## W₃MoCo₂ (Fmm2)
PET-OMat-S (machine-learned potential) results
ΔHf: 0.0 eV atom⁻¹

## NiHgF₆ (R3̄)
PET-OMat-S (machine-learned potential) results
remark: without LO-TO splitting
top zone-centre optical mode: 571 cm^-1

## HfSi₃C₄ (P4̄m2)
r2SCAN results
ΔHf: -0.2 eV atom⁻¹

## GeSi3 (I-42d)
MACE-MPA-0 (machine-learned potential) results
volume: 21 Å³ per atom

## Hf₄InGaC₂ (P6̄m2)
LDA results
ΔHf: -0.8 eV atom⁻¹

## NiY2SiO6 (R-3)
PBEsol+SOC results
theoretical E_gap: 1.4 eV

## RhPdZnGe (P4mm)
LDA results
volume: 14 Å³ per atom

## hexagonal close-packed nickel, shear strain of +1.5% between the [11̄00] and [112̄0] directions
PBEsol+DMFT results
theoretical E_gap: 0.0 eV
lab value: unstrained Ni (Fm-3m): band gap 0 eV (a metal, no gap)